DFT results

O1 Zn1, C substitutional on O, net spin 1 μB at charge +3 and 0 μB at charge +2, in a metastable form at charge +3
functional: HSE
remark: one charge is never the lowest (negative U); such values missed their lab check
photoluminescence linewidth at 0 K for recombination of a conduction-band electron with the defect in charge state +3: 0.35 eV

cubic Y<sub>2</sub>O<sub>3</sub> (Ia-3, No. 206), Si substitutional on Y, on the Y site with 6 O neighbours at a mean 2.28 Å, net spin 1 μB at charge 0 and 0 μB at charge -1, in a metastable form at charge -1
functional: DD-r²SCAN
remark: one charge is never the lowest (negative U); a lower electronic state was found; the host also self-traps holes; such values missed their lab check
luminescence band width at 0 K for capture of a hole by the defect with charge -1: 0.49 eV

monoclinic HfO<sub>2</sub>, defect pair of a Si substitutional on Hf and a W substitutional on Hf, net spin 1 μB at charge +1 and 2 μB at charge 0, in a metastable form at charge 0
functional: r²SCAN
remark: the host also self-traps holes; such values missed their lab check
luminescence band width at 0 K for capture of a hole by the defect with charge 0: 0.51 eV

rutile TiO<sub>2</sub>, Ir substitutional on Ti, net spin 0 μB at charge -1 and 1 μB at charge -2
functional: DD-r²SCAN
remark: depends on the cell's size; the host also self-traps holes; such values missed their lab check
luminescence band width at 0 K for capture of a hole by the defect with charge -2: 0.47 eV

Hf1 O4 Zr1 (Pc, No. 7), Ta substitutional on Hf, net spin 0 μB at charge -3 and 1 μB at charge -4
functional: HSE
remark: the host also self-traps holes; such values missed their lab check
luminescence band width at 0 K for capture of a hole by the defect with charge -4: 0.40 eV

zinc-blende SiGe (F-43m, No. 216), defect pair of a Ge monovacancy and interstitial H, an ordered alloy, net spin 0 μB at charge -1 and 1 μB at charge -2
functional: HISS
remark: the same atoms are lower as another defect; the spin is unsure; a lower electronic state was found; such values missed their lab check
luminescence band width at 0 K for capture of a hole by the defect with charge -2: 0.03 eV

2H-WS<sub>2</sub> (P6<sub>3</sub>/mmc, No. 194), N substitutional on S, net spin 1 μB at charge 0 and 0 μB at charge -1
functional: r²SCAN
remark: depends on the cell's size; such values missed their lab check
photoluminescence linewidth at 0 K for recombination of a conduction-band electron with the defect in charge state 0: 0.04 eV
luminescence band width at 0 K for capture of a hole by the defect with charge -1: 0.04 eV

hexagonal La<sub>2</sub>O<sub>3</sub>, C substitutional on La, net spin 1 μB at charge 0 and 0 μB at charge -1, in a metastable form at charge 0
functional: HSE
remark: it has rearranged away from the named sites; one charge is never the lowest (negative U); one vibration describes it poorly; the host also self-traps holes; such values missed their lab check
luminescence band width at 0 K for capture of a hole by the defect with charge -1: 0.54 eV

diamond cubic Si (Fd-3m), B on Si's site next to Te on Si's site, net spin 0 μB at charge +1 and 1 μB at charge 0
functional: HISS
remark: depends on the cell's size; such values missed their lab check
luminescence band width at 0 K for capture of a hole by the defect with charge 0: 0.07 eV

Ga1 N1, defect pair of an O substitutional on N and a N monovacancy, net spin 1 μB at charge +1 and 0 μB at charge 0
functional: HISS
remark: such values missed their lab check
luminescence band width at 0 K for capture of a hole by the defect with charge 0: 0.42 eV

β-Si3N4 (P63/m), Al on Si's site next to C on Si's site, net spin 1 μB at charge 0 and 0 μB at charge -1, in a metastable form at charge 0
functional: HISS
remark: such values missed their lab check
photoluminescence linewidth at 0 K for recombination of a conduction-band electron with the defect in charge state 0: 0.70 eV

monoclinic Ga1 In1 O4 Zn1 (P2/m, No. 10), defect pair of a N substitutional on O and a Zn antisite on the Ga site, with its cations ordered, on the O site with 2 Ga + 2 Zn neighbours at a mean 1.99 Å, net spin 2 μB at charge +2 and 1 μB at charge +1, in a metastable form at charge +2
functional: HISS
remark: one charge is never the lowest (negative U); such values missed their lab check
photoluminescence linewidth at 0 K for recombination of a conduction-band electron with the defect in charge state +2: 0.51 eV

cubic diamond (C), defect pair of Al on a lattice site and interstitial H, net spin 1 μB at charge -1 and 0 μB at charge -2
functional: DD-r²SCAN
remark: the pair isn't bound at some charges; such values missed their lab check
luminescence band width at 0 K for capture of a hole by the defect with charge -2: 0.27 eV

wurtzite AlN (P63mc), Si on Al's site next to a vacancy of Al, net spin 3 μB at charge +1 and 2 μB at charge 0
functional: DD-r²SCAN
remark: the spin is unsure; such values missed their lab check
photoluminescence linewidth at 0 K for recombination of a conduction-band electron with the defect in charge state +1: 0.46 eV
luminescence band width at 0 K for capture of a hole by the defect with charge 0: 0.56 eV

4H-SiC, defect pair of a B substitutional on Si and a Mg substitutional on Si, on the quasi-cubic site of Si and the quasi-cubic site of Si, net spin 1 μB at charge -2 and 0 μB at charge -3, in a metastable form at charge -3
functional: HSE
remark: the pair isn't bound at some charges; such values missed their lab check
photoluminescence linewidth at 0 K for recombination of a conduction-band electron with the defect in charge state -2: 0.45 eV
luminescence band width at 0 K for capture of a hole by the defect with charge -3: 0.42 eV

zinc-blende GaP (F-43m), Ga on P's site, net spin 2 μB at charge 0 and 1 μB at charge -1
functional: HISS
remark: the spin is unsure; such values missed their lab check
luminescence band width at 0 K for capture of a hole by the defect with charge -1: 0.19 eV

β-Ga2O3 (C2/m), Pd on Ga's site, on the Ga site with 6 O neighbours at a mean 2.00 Å, net spin 1 μB at charge 0 and 2 μB at charge -1
functional: HISS
remark: the host also self-traps holes; such values missed their lab check
luminescence band width at 0 K for capture of a hole by the defect with charge -1: 0.58 eV

rutile GeO2 (P42/mnm), vanadium (V, which isn't a vacancy) on Ge's site, net spin 0 μB at charge +1 and 1 μB at charge 0
functional: HSE
remark: such values missed their lab check
photoluminescence linewidth at 0 K for recombination of a conduction-band electron with the defect in charge state +1: 0.60 eV

zinc-blende CdTe (F-43m), Ge on Cd's site, net spin 1 μB at charge +1 and 0 μB at charge 0
functional: HISS
remark: such values missed their lab check
photoluminescence linewidth at 0 K for recombination of a conduction-band electron with the defect in charge state +1: 0.16 eV
luminescence band width at 0 K for capture of a hole by the defect with charge 0: 0.14 eV

corundum (Al<sub>2</sub>O<sub>3</sub>), defect pair of a C substitutional on O and an O monovacancy, net spin 0 μB at charge +2 and 1 μB at charge +1, in a metastable form at charge +1
functional: DD-r²SCAN
remark: it has rearranged away from the named sites; a lower electronic state was found; such values missed their lab check
luminescence band width at 0 K for capture of a hole by the defect with charge +1: 0.68 eV

quartz (SiO<sub>2</sub>) (P3<sub>2</sub>21, No. 154), defect pair of a Zr substitutional on Si and interstitial Li, net spin 0 μB at charge +1 and 1 μB at charge 0
functional: DD-r²SCAN
remark: such values missed their lab check
photoluminescence linewidth at 0 K for recombination of a conduction-band electron with the defect in charge state +1: 0.62 eV
luminescence band width at 0 K for capture of a hole by the defect with charge 0: 0.62 eV

rutile SnO<sub>2</sub> (P4<sub>2</sub>/mnm, No. 136), Mn substitutional on Sn, net spin 3 μB at charge 0 and 4 μB at charge -1
functional: HSE
remark: such values missed their lab check
luminescence band width at 0 K for capture of a hole by the defect with charge -1: 0.55 eV

c-In<sub>2</sub>O<sub>3</sub>, defect pair of a Hf substitutional on In and an O monovacancy, on the In site with 6 O neighbours at a mean 2.19 Å, net spin 0 μB at charge +3 and 1 μB at charge +2
functional: HSE
remark: the pair isn't bound at some charges; the host also self-traps holes; such values missed their lab check
luminescence band width at 0 K for capture of a hole by the defect with charge +2: 0.41 eV

In1 P1, Re substitutional on In, net spin 1 μB at charge +1 and 0 μB at charge 0
functional: r²SCAN
remark: such values missed their lab check
photoluminescence linewidth at 0 K for recombination of a conduction-band electron with the defect in charge state +1: 0.11 eV
luminescence band width at 0 K for capture of a hole by the defect with charge 0: 0.11 eV